Computed values

## orthorhombic Zn₂Cd₂SSeTe₂ (Amm2, orthorhombic), (001) in-plane biaxial strain of -2.4%, no out-of-plane cell relaxation
MACE-MPA-0+D3(BJ) (machine-learned potential) results
energy difference ΔE with respect to the unstrained lattice: 10.89 meV atom⁻¹
average in-plane normal stress (+ tensile, − compressive): -2.789 GPa

## beta1-Cu₃Al, (110) in-plane biaxial strain of +1.5%, no out-of-plane cell relaxation
SevenNet-0 (machine-learned potential) results
energy difference ΔE with respect to the unstrained lattice: 4.601 meV atom⁻¹
average in-plane normal stress (+ tensile, − compressive): 3.847 GPa

## monoclinic MgPbSn₂Se₄ (P2/m, monoclinic), +1.8% shear, axes [100] and [010]
PBEsol results
energy difference ΔE with respect to the unstrained lattice: 0.718 meV atom⁻¹
shear stress: 0.501 GPa

## trigonal CoAg₄Cu₃ (P3m1, trigonal), biaxially strained by -1.5% in the (101̄0) plane
MACE-MPA-0 (machine-learned potential) results
energy difference ΔE with respect to the unstrained lattice: 3.324 meV atom⁻¹
average in-plane normal stress (+ tensile, − compressive): -2.401 GPa

## trigonal SiSb₄Te₇ (P3̄m1, trigonal), biaxially strained by +1.2% in the (0001) plane
rev-vdW-DF2 results
energy difference ΔE with respect to the unstrained lattice: 1.949 meV atom⁻¹
average in-plane normal stress (+ tensile, − compressive): 0.834 GPa

## trigonal Sn₃Ge₁₂Pb (P3m1, trigonal), +0.5% axial strain in the [112̄0] direction
PBEsol results
energy difference ΔE with respect to the unstrained lattice: 0.118 meV atom⁻¹
uniaxial stress (tension positive): 0.370 GPa

## monoclinic hexaindium heptasulfide (P2₁/m, monoclinic), biaxially strained by -1.5% in the (001) plane
MACE-MPA-0 (machine-learned potential) results
energy difference ΔE with respect to the unstrained lattice: 2.587 meV atom⁻¹
average in-plane normal stress (+ tensile, − compressive): -1.167 GPa

## CaRu2S5O (Cm), -2% uniaxial strain along [100]
CHGNet 0.3.0 (machine-learned potential) results
energy difference ΔE with respect to the unstrained lattice: 1.183 meV atom⁻¹
uniaxial stress (tension positive): -1.160 GPa

## triclinic Pd₂Au₈InSn (P1̄, triclinic), biaxially strained by -2.25% in the (001) plane
r2SCAN results
remark: doubtful
energy difference ΔE with respect to the unstrained lattice: 5.927 meV atom⁻¹

## C8H8OS2 (P-1), +1.5% biaxial strain in the (001) plane, other dimensions held
r²SCAN+D3(BJ) results
energy difference ΔE with respect to the unstrained lattice: 0.286 meV atom⁻¹
average in-plane normal stress (+ tensile, − compressive): 0.319 GPa

## rhombohedral Cs₂Rb₂KCuSb₂ (R3̄m, rhombohedral), biaxially strained by +1% in the (101̄0) plane
PBEsol results
energy difference ΔE with respect to the unstrained lattice: 0.622 meV atom⁻¹
average in-plane normal stress (+ tensile, − compressive): 0.275 GPa

## monoclinic BaSb₃ (P2₁/c, monoclinic), biaxially strained by -3.6% in the (001) plane
PBEsol results
energy difference ΔE with respect to the unstrained lattice: 13.49 meV atom⁻¹
average in-plane normal stress (+ tensile, − compressive): -1.803 GPa